Hf3NbC3N [Amm2] was studied in PET-MAD-S 1.6 (machine-learned potential), where its average volume per atom equals 11.9 Å³ per atom. Within PBEsol+D3(BJ), C5N4 [R3c, no. 161] (biaxially strained by +1% in the (11-20) plane) (remark: doubtful) is found to have a hole effective mass (harmonic mean over directions) of 3.426 m0. In5AlP4Sb2 [Cm] (-1% uniaxial strain along [010]) was studied in r2SCAN, where its E_strain equals 0.758 meV/atom and its applied uniaxial stress (σ > 0 for tension) equals -0.883 GPa. TeOCl4 [I4/m, no. 87] (constrained to the WOCl4 lattice) was studied in DD-RSH-CAM, where its computed bandgap equals 2.76 eV. Within HLE17, SbNO [I212121, no. 24] (ε_[001] = -3%, uniaxial) is found to have a conduction-band effective mass of 0.70 m0. BaLuTe2Br [P4/mmm, no. 123] was studied in PBEsol, where its ΔHf equals -1.54 eV per atom. Within PBEsol, Nb3Co3Cu4 [P3m1] is found to have a N(E) within ~0.2 eV of EF of 0.907 states/eV per atom, a spin polarisation in the vicinity of the Fermi level of -40.82 % and a maximum local spin moment of 1.653 μ_B. Sc2PBi [P63/mmc] was studied in HSE06, where its elastic stiffness coefficient c33 equals 139.8 GPa, its elastic stiffness coefficient c44 equals 69.11 GPa, its Poisson's ratio (Hill) equals 0.257, its speed of sound (longitudinal, polycrystalline) equals 4.886 km s⁻¹, its polycrystalline shear wave velocity equals 2.793 km s⁻¹ and its θD from elastic constants equals 327.2 K. Within rev-vdW-DF2, WNb3Se8 [P-6m2, no. 187] is found to have a N(E) within ~0.4 eV of EF of 0.600 states/eV per atom. Nb5C4N [R-3m, no. 166] was studied in AM05, where its N(E) within ~0.2 eV of EF equals 0.387 states/eV per atom. Within PBEsol, CrIr5 [Cmmm] (spins up-up-down) is found to have a lattice constant a of 3.792 Å, a length of lattice vector b of 11.35 Å, a cell length c of 3.802 Å, a crystallographic density Dx of 20.57 g/cm^3 and an average nearest-neighbor distance ⟨dNN⟩ of 2.638 Å. Ni2SnBi [P3m1, no. 156] was studied in r2SCAN, where its ΔHf equals -0.10 eV per atom. CaOF [C2/m] (+3.6% biaxial strain in the (001) plane) was studied in PBEsol, where its computed bandgap equals 3.62 eV. Within HSEsol, WNi4Ag3 [I4/mmm, no. 139] (constrained to the WPt4Ag3 lattice) is found to have a computed bandgap of 0.00 eV. Within PET-OMAD-S (machine-learned potential), Be3CdMg3S7 [R3m, no. 160] is found to have a softest optical mode frequency at q = 0 (negative if unstable) of 31.37 cm^-1. Within v2-sregTM, GaAlNBi [Pmn21, no. 31] is found to have a N(E) within ~0.2 eV of EF of 0.295 states/eV per atom. half-Heusler titanium cobalt antimonide was studied in LDA, where its computed lowest direct band-gap energy E_dir equals 1.861 eV. Within PBEsol, ZrNbMo2Cr4C4 [I4mm] is found to have a N(E) within ~0.4 eV of EF of 0.625 states/eV per atom. Within OFR2, AuPbBi [P3m1, no. 156] is found to have a N(E) within ~0.2 eV of EF of 0.462 states/eV per atom and an average Fermi velocity of 9.303 10⁵ m/s. TiSn2Te6 [R-3, no. 148] was studied in HSE06+D3(BJ) (remark: doubtful: it includes the strain energy of another functional's geometry), where its ΔHf equals -0.30 eV per atom. PtAu4 [Immm, no. 71] was studied in HSE06, where its N(E) within ~0.2 eV of EF equals 0.282 states/eV per atom. ordered Mg0.25Zn0.75Se [P-43m, no. 215] was studied in HSE06, where its ΔHf equals -1.00 eV per atom. Zn6SnSiNF [F-43m, no. 216] was studied in HSE06, where its computed bandgap equals 0.00 eV. Within MACE-MPA-0 (machine-learned potential), Sr4Zr3O10 [I4/mmm] is found to have a ΔHf of -3.30 eV per atom.